ordered Hg0.2Cd0.8S0.4Te0.6 (R3m) by MACE-MPA-0 (machine-learned potential) -> ΔEf -0.44 eV/atom
ordered Ba0.5Ca0.5Ge2O5 (P1) by PBEsol -> ΔEf -2.11 eV/atom
lanthanum tribromide (Cmcm) by vdW-DF3-opt2 -> ΔEf -2.34 eV/atom [experimental value: LaBr3 (P63/m): formation enthalpy -907.2 kJ/mol, or -2.351 eV/atom]
BiZnAsO (R-3m) by SevenNet-0 (machine-learned potential) -> ΔEf -0.57 eV/atom
CaNiCuSi (P-6m2) by SCAN+rVV10 (remark: doubtful: it includes the strain energy of another functional's geometry) -> ΔEf -0.45 eV/atom
In4AlN5 (I-4m2) by PET-MAD-S 1.6 (machine-learned potential) -> ΔEf -0.37 eV/atom
HfSe2Cl2 (P-1) by LDA -> ΔEf -1.49 eV/atom
AuGeSb (P213) by PBEsol -> ΔEf -0.05 eV/atom
ordered Mg0.25Cd0.25Zn0.5S (P-42m) by r2SCAN -> ΔEf -1.10 eV/atom
VPtGa (P6_3/mmc) by HSE06 (remark: not the ground state; doubtful) -> ΔEf -0.56 eV/atom
ordered Mg0.5Cd0.5Se (Cm) by HSE06 -> ΔEf -1.09 eV/atom
Ag2HgSnS2Se2 (Fmm2) by r2SCAN -> ΔEf -0.30 eV/atom
Zn2SnSiSbAs3 (P1) by PBEsol -> ΔEf -0.10 eV/atom
ordered Mg0.5Cd0.5S0.75Se0.25 (Cm) by PBEsol -> ΔEf -0.99 eV/atom
Fr2BiP2 (Fmmm) by r2SCAN -> ΔEf -0.41 eV/atom
Zn6SeS5 (P31m) by r2SCAN -> ΔEf -0.97 eV/atom
Na2LiMoF6 (Fm-3m) by PBEsol -> ΔEf -2.52 eV/atom
Ti2ZnSn (P4/mmm) by r2SCAN+rVV10 -> ΔEf -0.35 eV/atom
Mg2In (P-62m) by optB88-vdW (remark: doubtful: it includes the strain energy of another functional's geometry) -> ΔEf -0.10 eV/atom
ScTaO4 (I-4m2) by r2SCAN+D3(BJ)-ATM -> ΔEf -3.47 eV/atom
Pd4Ag3 (I4/mmm) by PET-OMat-S (machine-learned potential) -> ΔEf -0.05 eV/atom
ordered HgS0.25Se0.75 (R-3m) by PET-OMat-S (machine-learned potential) -> ΔEf -0.02 eV/atom
AuPd2Sn (I-4m2) by r2SCAN -> ΔEf -0.33 eV/atom
Nb2VCN2 (Cm) by PBEsol -> ΔEf -0.94 eV/atom
HfPtGa (P-6m2) by SCAN+rVV10 -> ΔEf -1.07 eV/atom
Zr2Au3 (P4/nmm) by MS-PBEl (remark: doubtful: it includes the strain energy of another functional's geometry) -> ΔEf -0.70 eV/atom
MgPd3Au2 (P-3m1) by WC (remark: doubtful: it includes the strain energy of another functional's geometry) -> ΔEf -0.37 eV/atom
LaPdZn2Si (I4mm) by HSE06 -> ΔEf -0.71 eV/atom
MnRu3Sn8 (P422) by MACE-MPA-0 (machine-learned potential) -> ΔEf -0.14 eV/atom
ZrV2C (Cmcm) by HSE06 -> ΔEf -0.42 eV/atom
PbCd5Te6 (R3) by HSE06 -> ΔEf -0.52 eV/atom
ordered TiNb0.5Ta1.5N3 (R3) by r2SCAN+SOC -> ΔEf -1.25 eV/atom